With r2SCAN+rVV10, we obtain for the (100) surface of La4N2Se3 (C2/c) (ending in half a plane of Se over Se and La) a vertical relaxation of surface selenium (negative towards the centre of the slab) of -0.09 angstrom. With PBE0, we obtain for a La atom occupying a Zr lattice site (LaZr) in monoclinic ZrO2 (No. 14) (remark: the host may rearrange around La_Zr(+1)) a (+1/0) donor level above the valence band of 0.74 eV. Calculations on a vacant S site (VS) in Bi2Se2S (No. 62) with DD-RSH-CAM (remark: further charges may be stable) yield a (+2/−2) transition level above the valence band of 1.24 eV and a (+2/−2) transition level below the conduction band of 0.23 eV. With r2SCAN+rVV10, we obtain for ordered HgTe0.5Se0.5 (No. 122) a bandgap calculated with spin–orbit coupling (SOC) of 0.00 eV. With DFT-HSE06, we obtain for a disordered solid solution of LaV0.25As0.75O4 (No. 14) a bandgap calculated with spin–orbit coupling (SOC) of 5.40 eV. Calculations on fresnoite-type K2V3O8(100) surface (top layer K, then O and VO) with r2SCAN+U yield a site-projected magnetic moment of the outermost V atoms of 0.01 μ_B. With DFT-r2SCAN, we obtain for monoclinic BiMnO3 (No. 15) a formation energy per atom of -1.7 eV per atom. Calculations on a Sr atom occupying a Rb lattice site (SrRb) in Rb2ZnH4 (No. 62) (site 4c at 0.02 0.25 0.18) with DFT-HSE06 yield a (+1/−1) transition level above the valence band of 4.78 eV and a (+1/−1) transition level below the conduction band of 0.41 eV.